Computed values

hydroxylated α-Al$_{2}$O$_{3}$(1$\bar{1}$02) surface with 4.1 terminal and 4.1 bridging OH groups per nm², surface Al atom (bonded to 5 O; 1.8 Å below the surface's top heavy atom; one of 5 alike)
functional: r2SCAN ΔSCF on r2SCAN+rVV10 geometries
ΔBE(Al 2p3/2) vs. the substrate peak: 0.47 eV
ΔBE_initial(Al 2p3/2) vs. substrate peak: 0.26 eV
final-state term of ΔE$_{B}$(Al 2p3/2) relative to the substrate peak: 0.21 eV